Within rev-vdW-DF2, the band of the Si-O stretch of OH bonded to Si (mixed with the motion of the slab's own bonds; bend of OH bonded to Si; the higher in wavenumber of 2 such; 2 modes per cell) at the reacting site before the step O-MoCl4* + SiH4 → O-MoHCl3* + SiH3Cl (earlier: MoCl5 binds at O-H and loses Cl as HCl) on α-cristobalite SiO2(101) surface with 4.9 single silanol groups per nm² (1.6 nm² cell) is found to have a bond length averaged over the stretching bonds of 1.637 angstrom.
The band of the antisymmetric C-H stretch of CH2 bonded to C and N (3 modes per cell) at the reacting site after the step Si-H* + Hf(NEt2)4 → Si-Hf(NEt2)3* + HNEt2 on H/Si(100)-(2×1) at 1 ML coverage (one H on each dimerized Si) (1.2 nm² cell) was studied in r2SCAN+rVV10 (remark: the product may have lower forms), where its bond length averaged over the stretching bonds equals 1.102 angstrom and its longitudinal Cartesian force constant between the bonded atoms equals 27.0 eV/Å².